| compound | space group | case | method | remark | result |
|---|---|---|---|---|---|
| the Σ15 (5-12)[11-2] symmetric tilt grain boundary in fcc Ir | - | - | PBEsol + Landauer transport | the same calculation in r2SCAN missed its lab check | area-specific resistance 0.496 fΩ m²; mean probability of electron backscattering at the interface 50.5 %; areal Landauer conductance 1.018 ×10¹⁵ S/m² |
| molybdenum (Mo) | #229 | tensile loading in the [211] direction, uniaxial stress state | DFT (r2SCAN) | - | energy relative to the unstrained structure at 1% tensile strain 1.4 meV per atom; energy relative to the unstrained structure at 2.5% tensile strain 8.5 meV per atom; energy relative to the unstrained structure at 5% tensile strain 32.4 meV per atom; energy relative to the unstrained structure at 7.5% tensile strain 68.5 meV per atom; energy relative to the unstrained structure at 10% tensile strain 113.7 meV per atom; energy relative to the unstrained structure at 12.5% tensile strain 164.8 meV per atom |